Simulation summary

crystal, system, theory, remark, result
bare Mo(110) slab, "reaction [C2H5O]* + Mo(PhEt)2 → [C2H5O]Mo(PhEt)* + PhEt (Mo(PhEt)2 = bis(ethylbenzene)molybdenum) at a full inhibitor layer of ethanol (bound by EtOH → C2H5O* + ½ H2; 5.9 per nm²), 1.54 nm² cell", optB88-vdW//r²SCAN+rVV10, "not checked against measurements; from a constrained structure, not a true saddle", transition-state energy (relative to the separated reactants) 3.47 eV; activation barrier (from the adsorbed state) 4.12 eV
Ta substituting for one Al atom in the outermost atomic layer of Al-terminated θ-CuAl2(001), -, rev-vdW-DF2, -, height of Ta above the clean surface's top atoms -0.05 Å; displacement of Ta from the lattice site 0.21 Å; distance from Ta to the nearest Al 2.73 Å; distance from Ta to the nearest Cu 2.76 Å; Bader charge of Ta -0.29 e; largest displacement of a host atom 0.94 Å